vdW-DF-cx run on orthorhombic AuPtRhZr (space group Pmmm) finished: average DOS within approximately ±0.2 eV of the Fermi level = 0.130 states/eV per atom
r2SCAN run on BeCd2O3 (space group Imm2) finished: volume per atom = 12.3 A^3/atom